Computed values

DFT (r2SCAN) gives rhombohedral B4Ir3Ru5 in R3m, no. 160 a mass per unit volume of 13.66 g cm⁻³, an E_hull (compound itself excluded from the hull) of 55 meV per atom, a crystal binding energy relative to isolated atoms of 6.67 eV per atom and a D(EF) of 0.55 per eV per atom.